Computed values

A Cl-for-Se substitution (4-fold site) in Al1 Se8 W4 (space group F-43m, #216) (on 1 of 16 sublattice sites) was studied in r2SCAN, where its lattice parameter along the a axis equals 10.24 Å, its average distance from the impurity site to the 4 nearest atoms equals 2.786 Å and its ΔV/V (per-atom volumes) equals 0.412 %.

An Ag-for-Ir substitution in Al1 Ga4 Ir1 (space group I4/mcm, #140) (12.5% Ag doping) was studied in r2SCAN, where its lattice parameter along the a axis equals 6.436 Å, its unit-cell parameter c equals 9.685 Å, its average distance from the impurity site to the 10 nearest atoms equals 2.704 Å and its ΔV/V (per-atom volumes) equals 0.788 %.

Within r2SCAN, La1 Mg1 Rh4 (space group F-43m, #216) is found to have a lattice parameter along the a axis of 7.497 Å.

A vanadium-for-Si substitution in O5 Si1 W1 (space group C2/c, #15) (on 1 of 4 sublattice sites) was studied in PBEsol, where its lattice parameter along the a axis equals 7.442 Å, its lattice constant b equals 7.711 Å, its unit-cell parameter c equals 7.355 Å, its average distance from the impurity site to the 4 nearest atoms equals 1.717 Å and its ΔV/V (per-atom volumes) equals 3.283 %.